Simulation summary

Fe2Pd6Ag (space group C2/m) by EAM (force field) => shear modulus (VRH average) 47.47 GPa, VRH Young's modulus 130.9 GPa, Poisson's ratio (Hill) 0.379, longitudinal wave velocity of the polycrystalline aggregate 4.679 km s⁻¹, transverse elastic wave velocity in the polycrystal 2.069 km s⁻¹, Debye temperature (elastic) 286.6 K
Na2ScSbSe4 (space group P2/m) by DFT (r2SCAN) => shear modulus (VRH average) 28.32 GPa, VRH Young's modulus 69.89 GPa, Poisson's ratio (Hill) 0.234, longitudinal wave velocity of the polycrystalline aggregate 4.262 km s⁻¹, transverse elastic wave velocity in the polycrystal 2.512 km s⁻¹, Debye temperature (elastic) 285.6 K
Li3AcP2 (space group P-3m1) by PET-OMat-S (machine-learned potential) => shear modulus (VRH average) 39.07 GPa, VRH Young's modulus 94.12 GPa, Poisson's ratio (Hill) 0.205, longitudinal wave velocity of the polycrystalline aggregate 4.830 km s⁻¹, transverse elastic wave velocity in the polycrystal 2.943 km s⁻¹, Debye temperature (elastic) 362.6 K
VW2CN2 (space group P-6m2) by MACE-MPA-0 (machine-learned potential) => shear modulus (VRH average) 135.4 GPa, VRH Young's modulus 358.2 GPa, elastic modulus C11 540.0 GPa, elastic modulus C12 246.3 GPa, elastic modulus C13 214.0 GPa, elastic modulus C33 614.7 GPa
IrRhZnGa (space group F-43m) by PET-OMat-S (machine-learned potential) => shear modulus (VRH average) 86.44 GPa, VRH Young's modulus 226.1 GPa, elastic modulus C11 297.1 GPa, elastic modulus C12 145.6 GPa, elastic modulus C44 94.41 GPa, Poisson's ratio (Hill) 0.308
BaSrCaPbSe4 (space group P2/m) by DFT (r2SCAN) => shear modulus (VRH average) 27.55 GPa, VRH Young's modulus 68.93 GPa, formation energy referenced to the P2/m phases of Sr2CaPbSe4 and Ba2CaPbSe4 15.52 meV atom⁻¹, Poisson's ratio (Hill) 0.251, longitudinal wave velocity of the polycrystalline aggregate 3.961 km s⁻¹, transverse elastic wave velocity in the polycrystal 2.284 km s⁻¹
Co4Se4Br3Cl (space group P1) by r2SCAN+rVV10 => shear modulus (VRH average) 21.10 GPa, VRH Young's modulus 53.29 GPa, formation energy referenced to the C2/m phases of CoSeBr and CoSeCl 1.951 meV atom⁻¹, Poisson's ratio (Hill) 0.263
Sr2Rh3Sb4 (space group Fmmm) by MACE-MPA-0 (machine-learned potential) => shear modulus (VRH average) 21.64 GPa, VRH Young's modulus 55.73 GPa, Poisson's ratio (Hill) 0.288, longitudinal wave velocity of the polycrystalline aggregate 3.174 km s⁻¹, transverse elastic wave velocity in the polycrystal 1.733 km s⁻¹, Debye temperature (elastic) 197.1 K
RbCdIrCl6 (space group P312) by MACE-MPA-0+D3(BJ) (machine-learned potential) => shear modulus (VRH average) 7.34 GPa, VRH Young's modulus 19.13 GPa, elastic modulus C11 40.43 GPa, elastic modulus C12 21.24 GPa, elastic modulus C13 11.16 GPa, elastic modulus C33 12.43 GPa
ordered Ta1.25Nb0.75C (space group Cm) by MACE-MPA-0 (machine-learned potential) => shear modulus (VRH average) 113.0 GPa, VRH Young's modulus 297.6 GPa, Poisson's ratio (Hill) 0.317
LaPtPdIn (space group P6_3mc) by PET-OMAD-S (machine-learned potential) => shear modulus (VRH average) 26.52 GPa, VRH Young's modulus 72.85 GPa, elastic modulus C11 142.4 GPa, elastic modulus C12 94.79 GPa, elastic modulus C13 69.12 GPa, elastic modulus C33 122.3 GPa
Ga3AlBAs5 (space group Cm) by MACE-MPA-0 (machine-learned potential) => shear modulus (VRH average) 35.00 GPa, VRH Young's modulus 90.45 GPa, Poisson's ratio (Hill) 0.292, empirically predicted hardness H_V 5.284 GPa, longitudinal wave velocity of the polycrystalline aggregate 4.994 km s⁻¹, transverse elastic wave velocity in the polycrystal 2.705 km s⁻¹
CuGa2AsSe2 (space group Cmc2_1) by DFT (PBEsol) => shear modulus (VRH average) 29.31 GPa, VRH Young's modulus 76.20 GPa, Poisson's ratio (Hill) 0.300, longitudinal wave velocity of the polycrystalline aggregate 4.344 km s⁻¹, transverse elastic wave velocity in the polycrystal 2.322 km s⁻¹
Fe2Sc4SiGe3 (space group Cm) by MACE-MPA-0 (machine-learned potential) => shear modulus (VRH average) 49.79 GPa, VRH Young's modulus 126.4 GPa, largest normal-mode wavenumber at the simulation cell's Brillouin-zone center 310.0 cm-1, formation energy referenced to the Immm phases of FeSc2Si2 and FeSc2Ge2 10.36 meV atom⁻¹, Poisson's ratio (Hill) 0.269, longitudinal wave velocity of the polycrystalline aggregate 5.493 km s⁻¹
Co5Al3 (space group Cmmm) by SevenNet-0 (machine-learned potential) => shear modulus (VRH average) 82.01 GPa, VRH Young's modulus 212.1 GPa, Poisson's ratio (Hill) 0.293, longitudinal wave velocity of the polycrystalline aggregate 6.439 km s⁻¹, transverse elastic wave velocity in the polycrystal 3.482 km s⁻¹, Debye temperature (elastic) 512.2 K
CoNi3 (space group R-3m) by EAM (force field) => shear modulus (VRH average) 79.56 GPa, VRH Young's modulus 207.9 GPa, elastic modulus C11 313.0 GPa, elastic modulus C12 125.3 GPa, elastic modulus C13 100.6 GPa, elastic modulus C33 335.1 GPa
AgAlTe2 (space group I-42d) by PET-OMat-S (machine-learned potential) => shear modulus (VRH average) 16.20 GPa, VRH Young's modulus 43.09 GPa, elastic modulus C11 57.15 GPa, elastic modulus C12 36.34 GPa, elastic modulus C13 35.15 GPa, elastic modulus C33 52.84 GPa
BaAgGa3 (space group I4mm) by PET-OMat-S (machine-learned potential) => shear modulus (VRH average) 22.57 GPa, VRH Young's modulus 57.72 GPa, elastic modulus C11 73.52 GPa, elastic modulus C12 21.39 GPa, elastic modulus C13 31.90 GPa, elastic modulus C33 75.27 GPa
Ti4CN2 (space group P1) by PET-OMAD-S (machine-learned potential) => shear modulus (VRH average) 130.6 GPa, VRH Young's modulus 325.2 GPa, largest normal-mode wavenumber at the simulation cell's Brillouin-zone center 731.8 cm-1, Poisson's ratio (Hill) 0.245, longitudinal wave velocity of the polycrystalline aggregate 8.684 km s⁻¹, transverse elastic wave velocity in the polycrystal 5.047 km s⁻¹
SrSbAsO6 (space group P312) by MACE-MPA-0 (machine-learned potential) => shear modulus (VRH average) 50.95 GPa, VRH Young's modulus 131.0 GPa, elastic modulus C11 241.6 GPa, elastic modulus C12 107.9 GPa, elastic modulus C13 45.26 GPa, elastic modulus C33 119.2 GPa
BiSb5Se6Te3 (space group Cm) by MACE-MPA-0+D3(BJ) (machine-learned potential) => shear modulus (VRH average) 17.01 GPa, VRH Young's modulus 44.39 GPa, Poisson's ratio (Hill) 0.305
TaW3 (space group Immm) by MACE-MPA-0 (machine-learned potential) => shear modulus (VRH average) 132.2 GPa, VRH Young's modulus 351.7 GPa, Poisson's ratio (Hill) 0.330, longitudinal wave velocity of the polycrystalline aggregate 5.321 km s⁻¹, transverse elastic wave velocity in the polycrystal 2.679 km s⁻¹, Debye temperature (elastic) 351.2 K
Sr2CdGe2OS6 (space group P-421m) by SevenNet-0 (machine-learned potential) => shear modulus (VRH average) 14.39 GPa, VRH Young's modulus 38.27 GPa, elastic modulus C11 59.28 GPa, elastic modulus C12 29.83 GPa, elastic modulus C13 23.75 GPa, elastic modulus C33 63.23 GPa
Pb4Ge2TeSe5 (space group C2/m) by PET-OMAD-S (machine-learned potential) => shear modulus (VRH average) 25.08 GPa, VRH Young's modulus 64.50 GPa, largest normal-mode wavenumber at the simulation cell's Brillouin-zone center 142.9 cm-1, Poisson's ratio (Hill) 0.286, longitudinal wave velocity of the polycrystalline aggregate 3.288 km s⁻¹, transverse elastic wave velocity in the polycrystal 1.801 km s⁻¹
Co2Pt3Ni4 (space group C2/m) by EAM (force field) => shear modulus (VRH average) 57.61 GPa, VRH Young's modulus 157.9 GPa, Poisson's ratio (Hill) 0.370, longitudinal wave velocity of the polycrystalline aggregate 4.396 km s⁻¹, transverse elastic wave velocity in the polycrystal 1.994 km s⁻¹, Debye temperature (elastic) 292.8 K
BaSrGe3 (space group Cmcm) by PET-OMAD-S (machine-learned potential) => shear modulus (VRH average) 20.17 GPa, VRH Young's modulus 51.71 GPa, Poisson's ratio (Hill) 0.282, longitudinal wave velocity of the polycrystalline aggregate 3.534 km s⁻¹, transverse elastic wave velocity in the polycrystal 1.947 km s⁻¹, Debye temperature (elastic) 213.7 K
V2Ti2O7 (space group P-1) by DFT (PBEsol) => shear modulus (VRH average) 50.52 GPa, VRH Young's modulus 133.9 GPa, highest spin moment of any atom 1.362 Bohr magnetons, Poisson's ratio (Hill) 0.325, longitudinal wave velocity of the polycrystalline aggregate 6.997 km s⁻¹, transverse elastic wave velocity in the polycrystal 3.559 km s⁻¹
Zr5RuFe4 (space group P4/mmm) by MACE-MPA-0 (machine-learned potential) => shear modulus (VRH average) 56.86 GPa, VRH Young's modulus 150.1 GPa, elastic modulus C11 262.6 GPa, elastic modulus C12 77.06 GPa, elastic modulus C13 78.97 GPa, elastic modulus C33 254.7 GPa
Sr4Ti2MoRuO12 (space group I4/mmm) by DFT (PBEsol) => shear modulus (VRH average) 103.8 GPa, VRH Young's modulus 263.4 GPa, largest normal-mode wavenumber at the simulation cell's Brillouin-zone center 788.4 cm-1, formation energy referenced to the P4/mmm phases of Sr2TiRuO6 and Sr2TiMoO6 -41.96 meV atom⁻¹, Poisson's ratio (Hill) 0.268, longitudinal wave velocity of the polycrystalline aggregate 7.507 km s⁻¹
HfAuN (space group Pmmn) by PET-OMat-S (machine-learned potential) (remark: doubtful) => shear modulus (VRH average) 35.14 GPa, VRH Young's modulus 96.45 GPa, Poisson's ratio (Hill) 0.372, longitudinal wave velocity of the polycrystalline aggregate 3.631 km s⁻¹, transverse elastic wave velocity in the polycrystal 1.637 km s⁻¹, Debye temperature (elastic) 216.2 K
Pd4AgAu3Zn2 (space group Amm2) by PET-OMAD-S (machine-learned potential) => shear modulus (VRH average) 46.58 GPa, VRH Young's modulus 127.4 GPa, largest normal-mode wavenumber at the simulation cell's Brillouin-zone center 223.1 cm-1, formation energy referenced to the I4/mmm phases of Pd2Au2Zn and Pd2Ag2Zn -8.624 meV atom⁻¹, Poisson's ratio (Hill) 0.368, longitudinal wave velocity of the polycrystalline aggregate 4.014 km s⁻¹
Ti6Al3C2N (space group P6322) by PET-OMat-S (machine-learned potential) => shear modulus (VRH average) 109.6 GPa, VRH Young's modulus 259.2 GPa, largest normal-mode wavenumber at the simulation cell's Brillouin-zone center 667.7 cm-1, formation energy referenced to the P63/mmc phases of Ti2AlN and Ti2AlC -9.678 meV atom⁻¹, Poisson's ratio (Hill) 0.182, longitudinal wave velocity of the polycrystalline aggregate 8.305 km s⁻¹